- [Ba(H$_{2}$O)$_{9}$]²⁺ complex in water, tricapped trigonal prismatic, singlet: ωB97M-V/SMD//B3LYP-D4 with 12 explicit outer waters average total IAO charge on the outer-sphere water molecules 0.46 e